cubic Y2O3 (Ia-3), N on O's site next to a vacancy of Y, charge +1, spin 1/2, on the Y site with 6 O at a mean 2.28 Å, about C1 symmetry | HSE06 | total spin-up minus spin-down population of the N atoms 0.65 electrons | total spin-up minus spin-down population of the O atoms 0.33 electrons | total spin-up minus spin-down population of the Y atoms 0.02 electrons
HN(CH3)2 adsorbed on Al-terminated D023-ZrAl3(110) | rev-vdW-DF2 | d_min(N–Al), adsorbate N to surface Al 2.09 Å | d_C–N of the adsorbed species 1.48 Å
a-GaZnO (Ga:Zn = 1:5), Ga atom (bonded to 4 O; 3.08 Å from the defect) at an O vacancy (charge +2; the missing O was bonded to 1 Ga and 3 Zn; nearest metals Zn at 2.3 Å, Zn at 2.4 Å, Zn at 2.5 Å, Ga at 3.1 Å and Zn at 3.4 Å) | LAK on r2SCAN geometries (remark: such values missed their lab check; a learned potential made the glass; includes a lasting rearrangement of the glass) | nuclear quadrupole coupling constant C_Q of ⁷¹Ga 23.5 MHz
V_O near an interface of ZrO2/SiO2/Si(001), 0.4 Å into the amorphous SiO2 from interface 3, the second interface of SiO2 with ZrO2, at a site bonded to 1 Si + 2 Zr, Fermi level at the VBM of Si, against O2 molecules | HSE06 (remark: one site in one model; not converged with the cell's size; not checked against measurements) | ΔHf (q = +1) 6.41 eV
reaction 5 MoH2Cp2(g) + 3 SiHCl3(g) + 3 H2(g) → Mo5Si3(s) + 10 CpH(g) + 9 HCl(g) | r2SCAN+rVV10//rev-vdW-DF2 (remark: this method missed its lab check, putting depositions too far uphill) | reaction energy without zero-point or thermal corrections 5.53 eV | ΔG at 200 °C with each gas at 1 bar -0.44 eV | ΔG at 300 °C with each gas at 1 bar -1.75 eV | ΔG at 400 °C with each gas at 1 bar -3.02 eV
beta-Si3N4, hafnium–aluminum defect pair (HfSi–AlSi), net charge 0, electron spin 1/2, roughly Cs local symmetry | DD-PBE0 on HSE06 geometries | total spin-up minus spin-down population of the Al atoms 0.00 electrons | total spin-up minus spin-down population of the Hf atoms -0.01 electrons | total spin-up minus spin-down population of the N atoms 1.00 electrons | total spin-up minus spin-down population of the Si atoms 0.01 electrons
Cd-substituted GaP (F-43m, Ga-site dopant fraction 6.25%, dopant concentration 1.5×10²¹ cm⁻³), periodic doping, neutral charge state, lattice vectors held at pristine r2SCAN values, -43m symmetry at the dopant | r²SCAN (remark: not checked against measurements) | interatomic distance from Cd averaged over its first nearest neighbors (1NN) 2.488 Å | Cd off-centering distance 0.00 Å | average nearest-neighbor distance of the replaced atom in the undoped crystal 2.361 Å
Ni2Al3 intermetallic (P-3m1), F trapped at a vacancy of Al, vacancy-trapped F, energetically preferred among inequivalent Al sites, 2 Al nearest neighbours, plus one Ni atom transferred from its own site to an Al site, vacancy creation counted, F from F2 gas, extracted Al to the pure element | r2SCAN+rVV10 on rescaled r2SCAN geometries (remark: not checked against measurements) | dissolution energy neglecting zero-point vibrations -0.17 eV | solution energy E_sol with r²SCAN ZPE -0.15 eV
germanium (100)-(2×1) surface, dimer dangling bonds each saturated by one H, reaction Ge-H* + SiH(NMe2)3 → Ge-SiH(NMe2)2* + HNMe2 (ligand exchange on a hydrogen-ended surface), 1.28 nm² surface cell | ωB97M-V//r2SCAN+rVV10 (remark: not checked against measurements) | adsorption energy prior to reaction, negative for binding -0.69 eV | overall reaction energy, from separated reactants to separated products -0.12 eV | E_rxn with the gaseous product still adsorbed, relative to the separated reactants -0.03 eV
a-InZnO (In:Zn = 1:3), O atom (bonded to 2 In and 2 Zn; 2.75 Å from the defect) at an O vacancy with one H 3.4 Å away (charge -1; as H on metal; the missing O was bonded to 3 In and 1 Zn; the metals nearest to the vacant site are In at 1.7 Å, Zn at 2.0 Å, Zn at 2.2 Å, Zn at 2.7 Å and Zn at 3.0 Å) | LAK on r2SCAN geometries (remark: such values missed their lab check; a learned potential made the glass; it may ionize in a larger cell; metals trap two of the electrons, and in HSE06 such forms are almost never as stable as charge +1; the sign means little, as η is near 1) | ¹⁷O NMR quadrupolar coupling parameter C_Q 1.76 MHz
a-SiO2 terminated by OH at an areal density of 4.1 nm⁻², band of the wag of CH2 bonded to C and Si (one mode per cell) at the reacting site after the step O-H* + O-Si(nPr)Cl2* → (O)2Si(nPr)Cl* + HCl (earlier: Si(nPr)Cl3 binds at O-H and loses Cl as HCl), cell area 1.5 nm² | rev-vdW-DF2 (remark: such values missed their lab check in r2SCAN+rVV10; one small patch, and a learned potential made the glass; the product may have lower forms) | harmonic vibrational frequency 1199 cm^-1
zircon-type HfSiO4, silicon–fluorine defect pair (SiHf–FO), charge 0, spin 1/2, about C1 symmetry, nucleus: O with 1 Si at 1.60 Å and 1 Hf at 2.15 Å, 2.45 Å from the atom with the most spin | PBEsol on HSE06 geometries | isotropic hyperfine parameter a for ¹⁷O -84.8 MHz | electron–nuclear dipolar coupling constant T for ¹⁷O (A∥ = A_iso + 2T) -8.10 MHz | electric quadrupole interaction constant eQV_zz/h of O-17 2.44 MHz | integrated spin magnetization in the atom's Voronoi volume 0.069 electrons
4H-SiC (P6_3mc), nitrogen–chlorine defect pair (N_i–Cl_C), most stable configuration of each charge state | DD-r2SCAN (remark: its two charges lie on unlike sites or axes; one charge would lose its carrier to a band; not checked against measurements) | acceptor ionization energy (1-/0) 3.60 eV | ∂(ε(0/-1) − E_VBM)/∂P 7 meV/GPa | pressure dependence of the (0/-1) level depth below EC, d(EC − ET)/dP -4 meV/GPa
zinc-blende InP, phosphorus–cadmium defect pair (PIn–CdIn), charge -1, C1 symmetry, local vibrational mode: the 4th highest of 10, mostly of atoms other than the defect's P, in a phonon gap | r²SCAN (remark: its lab check passed, but had no case like this) | harmonic frequency 278 cm^-1
gallium nitride GaN (P6_3mc), Ga vacancy at the perfect basal screw dislocation, Burgers vector 1/3⟨11-20⟩, line along ⟨11-20⟩, core structure: shuffle set, in the middle of a six-membered ring, one defect per 12.7 Å of line | r²SCAN (remark: not checked against measurements) | charge transition level ε(0/-1) in the bulk, relative to the VBM 0.98 eV | charge transition level ε(-1/-2) in the bulk, relative to the VBM 1.36 eV | charge transition level ε(-2/-3) in the bulk, relative to the VBM 1.74 eV
hafnium zirconium oxide HfZrO4 (Pc), tantalum–silicon defect pair (TaHf–SiHf), defect with net charge -1 in the polar orthorhombic polymorph, (001) planes occupied alternately by hafnium and zirconium | r²SCAN (remark: such values missed their lab check) | initial-state O 1s BE shift vs. pristine bulk (one atom, 4.8 Å from defect center) -0.14 eV | initial-state O 1s BE shift vs. pristine bulk (one atom, 5.9 Å from defect center) -0.32 eV
amorphous In-Zn oxide (In:Zn = 1:5), Zn atom (bonded to 4 O; 3.66 Å from the defect) at an O vacancy (charge +2; the missing O was bonded to 2 In and 2 Zn; nearest metals In at 2.4 Å, In at 2.5 Å, Zn at 2.6 Å, Zn at 2.6 Å and Zn at 3.4 Å) | r²SCAN (remark: such values missed their lab check; a learned potential made the glass) | zinc-67 quadrupolar coupling C_Q 14.4 MHz | η (EFG) 0.19
zirconium boride ZrB2 (P6/mmm), interstitial carbon (C_i) diffusion, kick-out path (C onto the B site, B ejected), top saddle of the three-dimensional diffusion network, C bonded to 2 B and 2 Zr | r²SCAN | energy ħω of the lower of the two C modes transverse to the diffusion path (frozen lattice) 77 meV | ħω of C (stiffer of two modes perpendicular to the path, fixed host) 115 meV
fluorinated wurtzite ZnO(10-10), with 11.9 F per nm², F atom (bonded to 2 Zn of the surface) of reacted MoF6 (split into F5MoO (with O from the slab, on Zn) and F (on Zn)), coverage 0.75 per nm² | r2SCAN ΔSCF on r2SCAN+rVV10 geometries (remark: not checked against measurements; the surface is metastable, as it has a lower form; other products may be lower) | EB(F 1s) − EB(F 1s, F bonded to Mo in MoF6 gas) -1.25 eV | initial-state component of the F 1s binding energy shift with respect to F bound to Mo in gaseous MoF6 -0.06 eV | electronic relaxation part of the fluorine 1s XPS shift, referenced to F attached to Mo in MoF6 vapour -1.19 eV
N on O's site near the interface of Al2O3 on Al0.25Ga0.75N(0001), 2.9 Å into the amorphous Al2O3 from interface 2, the N face, (000-1), of Al0.25Ga0.75N against Al2O3, at a site bonded to 3 Al | HSE06 (remark: one site in one model; its depth differs with its charge; this method missed its lab check) | A_iso(14N) of the atom with the highest spin population, q = +2 35.9 MHz
inward diffusion of Cl at the Al-terminated Al3Ta(110) surface, 1.4 Cl atoms/nm², from its most stable site on the surface to that 2.15 to 5 Å deep | r2SCAN+rVV10 + harmonic transition-state theory on rescaled rev-vdW-DF2 geometries and vibrations (remark: not checked against measurements; rough, as the saddle is mainly a motion of other atoms; the saddle leads to a state with a displaced host atom) | log10 k (k in s⁻¹) at 200 °C -69.3 | log10 k (k in s⁻¹) at 300 °C -55.1 | log10 k (k in s⁻¹) at 400 °C -45.1
interstitial F atom in the vicinity of the a-HfO2/a-In3GaZn2O8 interface, z = 0.6 Å into a-HfO2 (z = 0 at interface 2), nearest bonded atoms 1 Hf at q = +1 and 2 Hf at q = -1 | HISS (remark: one site in one model; includes a wider rearrangement of the stack; involves a charge at which the stack's own anions bond to each other; not converged with the cell's size; the same calculation in HSE06 missed its lab check) | (+1/-1) charge transition level above the a-In3GaZn2O8 VBM 1.81 eV
Ga dangling bond with As_3 back-bonding and an added Cl, near the HfO2-on-GaAs(110) interface, lower GaAs (110) face against HfO2, interface 2, 0.9 Å into GaAs | r²SCAN (remark: one site in one model; shallow levels aren't counted; a lower structure may be missing; the passivant also bonds to other atoms) | q (E_VBM ≤ EF ≤ E_CBM, GaAs) 0.00 e
a-InGaZnO4 terminated by OH at an areal density of 6.9 nm⁻², band of the O-H stretch of OH bonded to Al (one mode per cell) at the reacting site after the step O-AlMe(OiPr)* + H2O → O-Al(OH)(OiPr)* + CH4 (earlier: AlMe2(OiPr) monomer binds at O-H and loses Me as CH4), cell area 1.2 nm² | rev-vdW-DF2 (remark: not checked against measurements; one small patch, and a learned potential made the glass; the product may have lower forms) | IR intensity per cell with the field normal to the surface 18 km/mol